Computed values

| formula | case | theory | remark | relaxed depth of the He that stays (below the host's highest atom, negative above it) [Å] | distance from the He that stays to the nearest W atom (after relaxing) [Å] | number of the slab's bonds left broken (between the atoms that remain, after relaxing) | number of new bonds in the slab (between the atoms that remain, after relaxing) |
|---|---|---|---|---|---|---|---|
| clean W(100) surface | one impact of a neutral 15 eV He atom, incident along the normal, on a line that passes 1.45 Å from W at the top and 1.35 Å from W 1.5 Å below the top, slab at 0 K | RPBE molecular dynamics | not checked against measurements; the slab relaxed to another structure in this functional; one trajectory, not a mean | 2.0 | 1.73 | 1 | 0.00 |